The band of the torsion of OH bonded to Si (mixed with the bend of OH bonded to Hf; the lower in wavenumber of 2 such; one mode per cell) at the reacting site after the step Hf-O-H* + GaMe3 → Hf-O-GaMe2* + CH4 (earlier: HfCl4 binds at O-H and loses Cl as HCl, then H2O replaces the grafted group's Cl with OH, releasing HCl (three times)) on alpha-cristobalite SiO2 (101) surface carrying 4.9 × 10¹⁴ single silanols/cm² (1.6 nm² supercell) was studied in PBEsol (remark: not checked against measurements; the product may have lower forms; rough, from few k-points), where its infrared intensity per cell, sum of the two in-plane polarizations equals 160 km/mol.